First-principles data

crystal	symmetry	functional	result
LaTi2Ir2	I4/mmm, no. 139	DFT (r2SCAN)	minimum Ti–Ir interatomic distance 2.55 angstrom; minimum La–Ir interatomic distance 3.33 angstrom
SrAu6Ge	R-3m	DFT (r2SCAN)	minimum Au–Ge interatomic distance 2.54 angstrom; minimum Sr–Au interatomic distance 3.36 angstrom
TlBa3I2	Immm, no. 71	r²SCAN+rVV10	minimum Tl–Ba interatomic distance 3.41 angstrom; minimum Ba–I interatomic distance 3.54 angstrom
La2Co2P2N	C2/m, no. 12	DFT (r2SCAN)	minimum Co–N interatomic distance 1.90 angstrom; minimum Co–P interatomic distance 2.23 angstrom; minimum La–N interatomic distance 2.58 angstrom
SrNiZn2	Cmcm, no. 63	DFT (r2SCAN)	minimum Ni–Zn interatomic distance 2.46 angstrom; minimum Sr–Ni interatomic distance 3.00 angstrom
PmBiO4	C2/c, no. 15	DFT (r2SCAN)	minimum Bi–O interatomic distance 2.03 angstrom; minimum Pm–O interatomic distance 2.36 angstrom
Zr2VZn	P4/mmm, no. 123	DFT (r2SCAN)	minimum Zr–Zn interatomic distance 2.90 angstrom; minimum Zr–V interatomic distance 2.92 angstrom
Pt4Cu15Au	P4/mmm, no. 123	DFT (r2SCAN)	Cu–Cu nearest-neighbor distance 2.60 angstrom; minimum Pt–Cu interatomic distance 2.60 angstrom; minimum Cu–Au interatomic distance 2.61 angstrom
ScZrFeRu	F-43m, no. 216	DFT (r2SCAN)	minimum Sc–Fe interatomic distance 2.75 angstrom; minimum Sc–Ru interatomic distance 2.75 angstrom; minimum Zr–Fe interatomic distance 2.75 angstrom
Ca2PdZn2	Immm	DFT (r2SCAN)	Zn–Zn nearest-neighbor distance 2.51 angstrom; minimum Pd–Zn interatomic distance 2.63 angstrom; minimum Ca–Pd interatomic distance 3.07 angstrom
LiScMgPt	F-43m, no. 216	DFT (r2SCAN)	minimum Li–Sc interatomic distance 2.81 angstrom; minimum Mg–Pt interatomic distance 2.81 angstrom; minimum Sc–Pt interatomic distance 2.81 angstrom
BiAs	Fm-3m	r²SCAN+rVV10	minimum Bi–As interatomic distance 2.98 angstrom
KCdPdF6	Imma, no. 74	DFT (r2SCAN)	minimum Pd–F interatomic distance 1.95 angstrom; minimum Cd–F interatomic distance 2.16 angstrom; minimum K–F interatomic distance 2.74 angstrom
ScAsO3	C2/c, no. 15	DFT (r2SCAN)	minimum As–O interatomic distance 1.79 angstrom; minimum Sc–O interatomic distance 2.07 angstrom
C16H17NO3S2	P-1, no. 2	r²SCAN+rVV10	minimum C–H interatomic distance 1.08 angstrom; minimum C–O interatomic distance 1.22 angstrom; minimum C–N interatomic distance 1.33 angstrom; C–C nearest-neighbor distance 1.36 angstrom; minimum C–S interatomic distance 1.67 angstrom
Sr3Al3Si2	Cmcm, no. 63	DFT (r2SCAN)	minimum Al–Si interatomic distance 2.50 angstrom; minimum Sr–Al interatomic distance 3.23 angstrom; minimum Sr–Si interatomic distance 3.26 angstrom